First-principles data

| Formula | Symmetry | System | Functional | Remark | Formation energy [eV/atom] |
|---|---|---|---|---|---|
| ZrMn₄Al₈ | #139 | - | DFT (LDA) | doubtful: it includes the strain energy of another functional's geometry | -0.4 |
| InB₅N₆ | #157 | - | DFT (PBE) | doubtful: it includes the strain energy of another functional's geometry | -0.6 |
| TiTaSi₄ | #11 | - | DFT (PBEsol) | - | -0.5 |
| Tl₄H₃F | - | atomically thin sheet | DFT (PBE) | - | -0.2 |
| SnSi₃ | #1 | - | MACE-MPA-0 (machine-learned potential) | doubtful | 0.2 |
| WGeSi | #107 | - | revTPSS | - | -0.3 |
| MgZn4O5 | Imm2 | - | DFT (r2SCAN) | - | -1.9 |
| RuCoIr₂Si₈ | #65 | - | DFT (PBEsol) | - | -0.5 |